DFT results

Compound; Space group; Case; Functional; Remark; Result
In3AlN2As2; Cm; -; optPBE-vdW; -; density of states within about 0.2 eV of the Fermi energy 0.137 states/eV per atom
La4In3GaO12; P-1; -; SevenNet-l3i5 (machine-learned potential); -; incompressibility 144 GPa
tetragonal Zr₄PtCu; I422; -; r2SCAN; -; formation energy -0.49 eV/atom
rhombohedral MnIn₂GeO₆; R3; substitutional Ga impurity at the Mn site (Ga_Mn), on 1 of 4 sublattice sites; HSE06; doubtful: the moment doesn't fit the electron count, so bands are partly filled on this k-mesh; "computed largest spacing between adjacent energy levels near the Fermi level 1.363 eV; computed gap between the highest occupied and lowest unoccupied levels 0.000 eV; total magnetic moment per cell 15 μB; largest on-site spin moment 4.568 μB"
monoclinic InAl₃As₃Sb; Cm; -; PBEsol; -; hole effective mass (harmonic mean over directions) 0.175 m_e
cubic V₃Ga₂C; P4₁32; substitutional Si impurity at the Ga site (Si_Ga), on 1 of 8 sublattice sites; r2SCAN; -; substitutional energy 0.02 eV
orthorhombic TaNiB(001) surface; Cmcm; film 4.6 angstroms in thickness; PBEsol; -; work function φ 4.60 eV
hexagonal TaVGe; P6̄2m; substitutional Cr impurity at the vanadium site (Cr_V), on 1 of 9 sublattice sites; r2SCAN; -; "cell parameter a 6.767 Å; lattice parameter c 3.477 Å; mean dopant-site bond length (CN = 12) 2.809 Å; volumetric strain based on volume per atom -0.199 %"
Sc3Ge4; Cmcm; neutral Ge vacancy (next to 2 Ge and 7 Sc), 42-atom cell; r2SCAN; -; "average outward displacement of the defect's nearest neighbors 0.001 Å; maximum atomic displacement in the host lattice 0.399 Å"
trigonal Hf₃ZrS₇Te; P3m1; substitutional Ta impurity at the Zr site (Ta_Zr), on 1 of 4 sublattice sites; LDA; -; density of states within about 0.4 eV of the Fermi energy 0.202 states/eV per atom
6R-tantalum disulfide; R3m; substitutional Pd impurity at the Ta site (Pd_Ta) (site 1 of 2), on 1 of 8 sublattice sites; HSE06+D3(BJ); -; density of states within about 0.4 eV of the Fermi energy 0.386 states/eV per atom
tetragonal CsLi₂Br₃; P4̄m2; substitutional Te impurity at the Br site (Te_Br) (4-fold site), on 1 of 24 sublattice sites; DD-PBE0; -; "computed gap between the highest occupied and lowest unoccupied levels 3.114 eV; total magnetic moment per cell 1 μB; largest on-site spin moment 0.572 μB"